Computed values

According to PBEsol, Hf2TaNbSi2 (space group Immm) (remark: doubtful: it relaxed to a cell whose proportions differ from the given one's by over 8%) has a volume per atom of 17.4 A^3/atom.
According to PBEsol, Zr4PtAg (space group P4/mmm) has a volume per atom of 20.1 A^3/atom.
According to r2SCAN, BaAl$_{2}$Se$_{2}$Te$_{2}$ (space group Cccm) (ε_[100] = +2%, uniaxial) has a volume per atom of 33.4 A^3/atom.
At the r2SCAN level, SrCaRu$_{2}$Ge$_{2}$ (space group P4mm) shows a volume per atom of 22.0 A^3/atom.